Computed values

amorphous 62.4Al$_2$O$_3$–29.1SiO$_2$–8.5Sc$_2$O$_3$ (mol%)
functional: HSE06
remark: a learned potential made the glass
calculated bandgap energy with band tails included: 5.497 eV

a-Hf$_{0.64}$Al$_{0.36}$O$_{0.781}$N$_{0.693}$
functional: r2SCAN+rVV10
remark: a learned potential made the glass; this method failed its lab check; its conductivities tend to be low
κ$_{AF}$(300 K): 0.772 W m-1 K-1
thermal diffusivity (300 K): 0.316 mm²/s

a-Ge$_{19}$Te$_{63}$Se$_{18}$
functional: r2SCAN with HSE06's shift
remark: a learned potential made the glass; this method failed a lab check: Tauc gap, between like materials
calculated Tauc bandgap E$_g$: 0.782 eV

a-Ge$_{23}$P$_7$Se$_{39}$S$_{31}$
functional: r2SCAN+rVV10
remark: a learned potential made the glass
vibrational specific heat (harmonic, T = 500 K): 0.403 J/g·K
vibrational specific heat (harmonic, T = 600 K): 0.408 J/g·K